rhombohedral Ti3Mo2Tc2 [R-3m] / the RPA on formation and cohesion (on r2SCAN's orbitals) / E_coh (RPA): 6.12 eV/atom